Computed values

Compound & Space group & Case & Functional & Remark & Result \\
\hline
Mn1 Ni1 Sn1 & P6_3/mmc, No. 194 & - & MACE-MPA-0 (machine-learned potential) & - & cell volume per atom 15 Å3/atom \\
Sr2TiPbO6 & R-3 & - & hybrid DFT (HSE06) & doubtful: it includes the strain energy of another functional's geometry & ΔE_f -2.5 eV atom⁻¹ \\
Bi1 Cu3 & P6_3/mmc, No. 194 & - & OFR2 & - & N(E) within ~0.2 eV of E_F 0.315 states/eV per atom \\
C14H14N4O6 & P-1, No. 2 & uniaxial [100] strain of +3% & rVV10 & - & E_strained − E_unstrained 0.248 meV atom⁻¹; uniaxial stress σ (positive in tension) 0.277 GPa \\
Co3 Ni4 & C2/m, No. 12 & - & mBEEF & - & magnetic moment 1.2 μ_B/atom \\
Cr1 Pt7 & I4/mmm, No. 139 & uniaxial [001] strain of -3% & DFT (r2SCAN) & - & N(E) within ~0.2 eV of E_F 1.264 states/eV per atom; spin polarization near the Fermi level 36.33 %; largest on-site spin moment 3.101 Bohr magnetons; uniaxial stress σ (positive in tension) -5.292 GPa \\
N2 Te1 Zr2 & Immm, No. 71 & - & DFT (r2SCAN) & - & lattice parameter a 3.744 angstrom; b lattice parameter 4.123 angstrom; unit-cell edge length c 12.75 angstrom; calculated density 5.705 g/cm3; mean nearest-neighbor separation 2.322 angstrom \\
Al1 Co1 Ir1 Mn1 & P4/nmm, No. 129 & uniaxial [001] strain of +0.8% & DFT (r2SCAN) & - & cell volume per atom 13 Å3/atom \\
Co8 Hf1 & I4/mmm, No. 139 & - & DFT-PBEsol & - & N(E) within ~0.2 eV of E_F 1.052 states/eV per atom; spin polarization near the Fermi level -61.82 %; largest on-site spin moment 1.458 Bohr magnetons \\
Ag1 Al1 Cu4 & C2/m, No. 12 & - & PBEsol+D3(BJ) & doubtful: it includes the strain energy of another functional's geometry & ΔE_f -0.1 eV atom⁻¹ \\
Li5PTe & P4/mmm & - & DFT (LDA) & - & harmonic average of the effective mass of holes over crystal directions 0.456 mₑ; arithmetic mean of the Voigt and Reuss shear moduli 31.43 GPa; Hill-averaged Young's modulus 74.10 GPa; C11 94.73 GPa; C12 -5.89 GPa \\
Ag2 Cu1 Fr1 Se2 & C2/m, No. 12 & - & PET-MAD-S 1.6 (machine-learned potential) & doubtful: it relaxed to a cell whose proportions differ from the given one's by over 8% & arithmetic mean of the Voigt and Reuss shear moduli 6.54 GPa; Hill-averaged Young's modulus 16.86 GPa; Poisson's ratio ν_H in the Hill approximation 0.289; v_L (polycrystal) 1.994 km s⁻¹; S-wave velocity of the polycrystalline material 1.087 km s⁻¹; Debye characteristic temperature from elastic data 112.5 K \\